DFT results

Calculations on In4Te3S (Fmm2) with r2SCAN-L (remark: doubtful: the cell and its end members may not have kept one structure) yield an energy of mixing from InTe and InS in the I4/mcm structure of 18.19 meV/atom.